Computed values

When the (100) surface of ordered Cd0.6Hg0.4Te [I-4m2, no. 119] (4.6-Å-thick slab) is calculated with PET-MAD-S 1.6 (machine-learned potential), the surface formation energy is 0.20 J/m2.

When the (10-10) surface of Mg6SeTe5 [P-3m1, no. 164] (3.6-Å-thick slab) is calculated with revPBE (remark: doubtful: it includes the strain energy of another functional's geometry), the surface formation energy is 0.41 J/m2.

We ran PBEsol on the (010) surface of ordered Zr0.5Ti0.5S2 [P21/m, no. 11] (5.5-Å-thick slab) and found that its surface formation energy is 0.87 J/m2.

When the (010) surface of 2-manganese tetraphosphide (21.7-Å-thick slab) is calculated with PBE (remark: doubtful), the surface formation energy is 0.85 J/m2.

We ran PET-OMat-S (machine-learned potential) on the (100) surface of Co2ZrSi2 [I4/mmm, no. 139] (7.4-Å-thick slab) and found that its surface formation energy is 2.42 J/m2.

When the (11-20) surface of RuIr [P-6m2] (6.8 Å film) is calculated with PW91 (remark: doubtful: it includes the strain energy of another functional's geometry), the surface formation energy is 3.44 J/m2.

When the (010) surface of ordered In0.5Ga0.5N [Cm, no. 8] (5.0-Å-thick slab) is calculated with PET-OMAD-S (machine-learned potential), the surface formation energy is 1.56 J/m2.

When the (110) surface of Fe2CoNi [P4/mmm, no. 123] (8.1-Å-thick slab) is calculated with PBE (remark: doubtful: it includes the strain energy of another functional's geometry), the surface formation energy is 1.81 J/m2.

We ran PW91 on the (11-20) surface of ordered InP0.5As0.5 [R3m, no. 160] (6.4-Å-thick slab) (remark: doubtful: it includes the strain energy of another functional's geometry) and found that its surface formation energy is 0.55 J/m2.

When the (11-20) surface of InGaAlAs3 [P3m1, no. 156] (8.3-Å-thick slab) is calculated with PBE, the surface formation energy is 0.51 J/m2.

When the (010) surface of ordered W0.5Mo0.5Ge0.5Si1.5 [Amm2, no. 38] (9.1-Å-thick slab) is calculated with PBE (remark: doubtful: it includes the strain energy of another functional's geometry), the surface formation energy is 2.06 J/m2.

When the (100) surface of PdAg3 [I4/mmm, no. 139] (8.2-Å-thick slab) is calculated with LDA (remark: doubtful: it includes the strain energy of another functional's geometry), the surface formation energy is 1.44 J/m2.